## H3PO4-induced splitting of MoO2(OH)-OMoO2OH (MoO3 model cluster) at its Mo–O bond under aqueous conditions, no additional explicit waters, 1 M etchant, path with the incoming group binding the metal first
ωB97M-V/SMD//B3LYP-D4 results
remark: this method missed its lab check; includes the metal's uptake of water; the metal may hold too few waters; forms with a further bridge, which can be much lower, were left out
Gibbs energy ΔG of the post-reactive complex relative to the reactants at infinite separation (25 °C): 13.9 kJ mol⁻¹

## H3PO4-induced splitting of AlCl2(H2O)-AsH2 (AlAs model cluster) at its Al–As bond under aqueous conditions, microsolvated by 3 extra waters, 1 mol/L etchant, metal binds the entering ligand first
r2SCAN-D4/SMD//B3LYP-D4 results
remark: this method missed its lab check; includes the metal's uptake of water; the metal may hold too few waters
Gibbs energy ΔG of the post-reactive complex relative to the reactants at infinite separation (25 °C): -113.2 kJ mol⁻¹

## the aqueous cleavage of the Si-N bond of SiH(OH)2-NHSiH3 (a cluster model of silicon nitride) by HO2⁻ (keeping its O-O bond), 3 further explicit waters, etchant at 1 mol/L, associative path
ωB97M-V/SMD//B3LYP-D4 results
remark: this method missed its lab check
Gibbs energy ΔG of the post-reactive complex relative to the reactants at infinite separation (25 °C): -26.7 kJ mol⁻¹

## the aqueous cleavage of the Si-O bond of Si(OH)3-OAl(OH)2(H2O) (a cluster model of a silicate of Al) by acid hydrolysis with H3O⁺, 3 further explicit waters, etchant at 1 mol/L, associative path
ωB97M-V/SMD//B3LYP-D4 results
remark: this method missed its lab check; includes the metal's uptake of water; the metal may hold too few waters; forms with a further bridge, which can be much lower, were left out
Gibbs energy ΔG of the post-reactive complex relative to the reactants at infinite separation (25 °C): 0.5 kJ mol⁻¹

## the aqueous cleavage of the Ge-Ge bond of Ge(GeH3)(OH)2-GeH3 (a cluster model of germanium) by F⁻, 2 further explicit waters, etchant at 1 mol/L, associative path
ωB97M-V/SMD//B3LYP-D4 results
remark: this method missed its lab check
Gibbs energy ΔG of the post-reactive complex relative to the reactants at infinite separation (25 °C): 2.9 kJ mol⁻¹

## the aqueous cleavage of the Si-Si bond of SiH(OH)-SiH2 in the ring SiH(OH)(SiH2)5 (a cluster model of amorphous silicon) by HF, 3 further explicit waters, etchant at 1 mol/L, associative path
LC-ωPBE-D3(BJ)/SMD//B3LYP-D4 results
remark: this method missed its lab check
Gibbs energy ΔG of the post-reactive complex relative to the reactants at infinite separation (25 °C): -73.2 kJ mol⁻¹

## the aqueous cleavage of the Si-N bond of SiCl(OH)2-NHSiH3 (a cluster model of nitride with leftover Cl) by HF2⁻ with NH4⁺, 3 further explicit waters, etchant at 1 mol/L, its parts already together, associative path
r2SCAN-D4/SMD//B3LYP-D4 results
remark: this method missed its lab check
Gibbs energy ΔG of the post-reactive complex relative to the reactants at infinite separation (25 °C): -51.0 kJ mol⁻¹

## H3PO4-induced splitting of SiF3-N(CH3)2 (SiCN model cluster) at its Si–N bond under aqueous conditions, plus 3 explicit H2O, etchant conc. 1 M, proceeding associatively
ωB97M-V/SMD//B3LYP-D4 results
remark: this method missed its lab check
Gibbs energy ΔG of the post-reactive complex relative to the reactants at infinite separation (25 °C): -101.8 kJ mol⁻¹

## HF-induced splitting of Si(GeH3)F2-GeH3 (SiGe model cluster) at its Si–Ge bond under aqueous conditions, plus 3 explicit H2O, etchant conc. 1 M, proceeding associatively
ωB97M-V/C-PCM//B3LYP-D4 results
remark: this method missed its lab check
Gibbs energy ΔG of the post-reactive complex relative to the reactants at infinite separation (25 °C): -76.3 kJ mol⁻¹

## Si–Si bond cleavage in the silicon cluster model SiH3-SiH3 by OH⁻ in aqueous solution, with 1 more explicit water and 1 M etchant, adduct-forming associative path
ωB97M-V/C-PCM//B3LYP-D4 results
remark: this method missed its lab check; with so few waters the separated reactants lie too high, so the etchant seems too reactive
Gibbs energy ΔG of the post-reactive complex relative to the reactants at infinite separation (25 °C): -99.5 kJ mol⁻¹

## splitting of the silicon–oxygen bond in SiF3-OH by the joint action of H3PO4 and the H3O⁺ cation in water, reactants plus 3 explicit H2O, preformed etchant complex conc. 1 M, associative mechanism
ωB97M-V/SMD//B3LYP-D4 results
remark: this method missed its lab check
Gibbs energy ΔG of the post-reactive complex relative to the reactants at infinite separation (25 °C): 35.9 kJ mol⁻¹

## the aqueous cleavage of the Zr-O bond of Zr(OH)3-OZr(OH)3 (a cluster model of ZrO2) by H3PO4, 3 further explicit waters, etchant at 1 mol/L, a path on which the metal first binds the new group
LC-ωPBE-D3(BJ)/SMD//B3LYP-D4 results
remark: this method missed its lab check; includes the metal's uptake of water; the metal may hold too few waters; forms with a further bridge, which can be much lower, were left out
Gibbs energy ΔG of the post-reactive complex relative to the reactants at infinite separation (25 °C): -115.1 kJ mol⁻¹